Computed values

crystal & symmetry & case & method & remark & ¹³C hyperfine A-tensor eigenvalue closest to zero [MHz] & principal ¹³C hyperfine coupling constant of intermediate magnitude [MHz] & largest-magnitude principal value of the ¹³C hyperfine tensor [MHz] & core polarisation term of the ¹³C isotropic HFCC [MHz] \\
\hline
C & Fd-3m & Al on C's site next to interstitial C, charge 0, spin 1/2, about C1 symmetry, nucleus: C with 4 C at 1.49 to 1.55 Å, 2.24 Å from the atom with the most spin & HSE06 & - & 29.7 & 30.3 & 41.8 & -3.08 \\
β-SiC & - & Al–Al defect pair (AlSi–AlSi), 3C polytype, charge -1, spin 1/2, about C2v symmetry, nucleus: C with 3 Si at 1.85 to 1.87 Å and 1 Al at 2.01 Å, 3.13 Å from the atom with the most spin, mean of 2 alike & HSE06 & - & 7.56 & 7.61 & 44.2 & -13.7 \\
α-quartz SiO₂ & P3₂21 & C–Cu defect pair (C_O–Cuᵢ), charge +2, spin 1/2, about C1 symmetry, nucleus: C with 2 Si at 1.84 to 1.85 Å and 1 Cu at 2.11 Å, part of the defect and with the most spin & HSE06 & may be spin-contaminated & -25.3 & 97.8 & 211 & -135 \\
monoclinic HfO₂ & - & C–Ca defect pair (CO–CaHf), charge -1, spin 1/2, on the O site with 3 Hf at a mean 2.08 Å, about C1 symmetry, nucleus: C with 1 O at 1.47 Å and 2 Hf at 2.14 to 2.22 Å, part of the defect and with the most spin & HSE06 & - & 13.4 & 19.8 & 209 & -72.5 \\
ordered Hf₀.₅Zr₀.₅O₂ & Pc & C–La defect pair (CO–LaHf), polar orthorhombic phase, Hf and Zr in alternate (001) planes, charge 0, spin 1/2, on the O site with 2 Hf and 2 Zr at a mean 2.19 Å, about C1 symmetry, nucleus: C with 1 O at 1.40 Å, 2 Zr at 2.15 to 2.59 Å, 1 Hf at 2.17 Å and 1 La at 2.58 Å, part of the defect and with the most spin & HSE06 & this charge is never the stable one & -16.3 & -21.4 & 147 & -62.7 \\